Computed values

La3Y3MgS8 (R-3m) | r2SCAN | closest Mg–S contact distance: 2.68 Å | closest Y–S contact distance: 2.75 Å | closest La–S contact distance: 2.91 Å
Sr3Si2 (No. 127) | r2SCAN | d_NN(Si–Si): 2.40 Å | closest Sr–Si contact distance: 3.31 Å
In4KS5Cl (No. 11) | r2SCAN | closest In–S contact distance: 2.52 Å | closest In–Cl contact distance: 2.81 Å | closest K–Cl contact distance: 3.17 Å
TiCrSe4 (No. 10) | r²SCAN+rVV10 | closest Cr–Se contact distance: 2.51 Å | closest Ti–Se contact distance: 2.52 Å
AlCu2Ba2 (No. 71) | r2SCAN | d_NN(Cu–Cu): 2.43 Å | closest Cu–Al contact distance: 2.51 Å | closest Ba–Cu contact distance: 3.44 Å
Yb2SrSbBr3 (No. 123) | r²SCAN+rVV10 | closest Sr–Br contact distance: 3.04 Å | closest Yb–Br contact distance: 3.04 Å | closest Yb–Sb contact distance: 3.04 Å
CdNi4Lu (No. 216) | r2SCAN | d_NN(Ni–Ni): 2.42 Å | closest Lu–Ni contact distance: 2.86 Å | closest Ni–Cd contact distance: 2.86 Å
La6Ag2In (Immm) | r2SCAN | d_NN(Ag–Ag): 2.77 Å | closest La–Ag contact distance: 3.08 Å | closest La–In contact distance: 3.37 Å
ZnAg3Ca2 (No. 69) | r2SCAN | closest Ag–Zn contact distance: 2.60 Å | closest Ca–Ag contact distance: 3.22 Å
BeO (No. 176) | r2SCAN | closest Be–O contact distance: 1.58 Å
ordered Ba0.25Sr0.25Ca0.5Au (No. 166) | r2SCAN | closest Ca–Au contact distance: 3.01 Å | closest Sr–Au contact distance: 3.21 Å | closest Ba–Au contact distance: 3.50 Å
Cr3Ca2O8 (No. 2) | r²SCAN+U | closest Cr–O contact distance: 1.79 Å | closest Ca–O contact distance: 2.30 Å
Ga2MgSiAs4 (No. 121) | r2SCAN | closest Si–As contact distance: 2.36 Å | closest Ga–As contact distance: 2.47 Å | closest Mg–As contact distance: 2.58 Å
RbK3(SO4)2 (P-3m1) | r2SCAN | closest S–O contact distance: 1.47 Å | closest K–O contact distance: 2.52 Å | closest Rb–O contact distance: 2.77 Å
GaAuS2 (No. 9) | r2SCAN | closest Ga–S contact distance: 2.29 Å | closest Au–S contact distance: 2.31 Å
PmCeRb2Se4 (No. 10) | r²SCAN+rVV10 | closest Pm–Se contact distance: 2.96 Å | closest Ce–Se contact distance: 2.99 Å | closest Rb–Se contact distance: 3.42 Å
Pt3Ni4 (No. 139) | r2SCAN | d_NN(Ni–Ni): 2.43 Å | closest Ni–Pt contact distance: 2.60 Å
AuCe2Si3 (No. 187) | r2SCAN | closest Au–Si contact distance: 2.43 Å | d_NN(Si–Si): 2.43 Å | closest Ce–Si contact distance: 3.18 Å
Co2PaO4 (Imma) | r²SCAN+U | closest Co–O contact distance: 2.09 Å | closest Pa–O contact distance: 2.18 Å
Ir2VNbCa (No. 119) | r2SCAN | closest Nb–Ir contact distance: 2.52 Å | closest V–Ir contact distance: 2.52 Å | closest Ca–Ir contact distance: 3.33 Å
Sr3AsI3 (No. 11) | r²SCAN+rVV10 | closest Sr–As contact distance: 3.05 Å | closest Sr–I contact distance: 3.26 Å
Zn2La8Ge (No. 12) | r2SCAN | closest La–Zn contact distance: 3.04 Å | closest La–Ge contact distance: 3.16 Å
MnCsH3 (No. 194) | r2SCAN | closest Mn–H contact distance: 1.92 Å | closest Cs–H contact distance: 3.22 Å
In3O7P (No. 160) | r2SCAN | closest P–O contact distance: 1.54 Å | closest In–O contact distance: 2.01 Å